[RPBE] Zn diffusion along the (10-13)[1-210] symmetric tilt grain boundary in hcp Ru (remark: the same calculation in r2SCAN missed its lab check): energy barrier for migration along [1-210] of the pair formed by Zn on a Ru site and a Ru vacancy = 1.24 eV, energy barrier for migration along [30-3-2] of the pair formed by Zn on a Ru site and a Ru vacancy = 2.85 eV